First-principles data

- commensurately grown Si0.5Ge0.5 on the (001) surface of silicon, Ge atom (bonded to 1 Si at 2.43 Å and 2 Ge at 2.46 to 2.61 Å; 2.0 Å from the defect's centre; 4.9 Å into the Si0.5Ge0.5 from the interface) at a Si vacancy (charge -1; spin moment 1 μB; 3.5 Å into the Si0.5Ge0.5 from the interface) in a stack: PBEsol ΔSCF on HSE06 geometries (remark: atoms' shifts narrowly missed their lab check; one small model of the interface; includes a move of the unpaired electrons, which photoemission may not show) final-state (screening) part of the Ge 2p shift (relative to the mean line inside the Si0.5Ge0.5 without the defect) -0.28 eV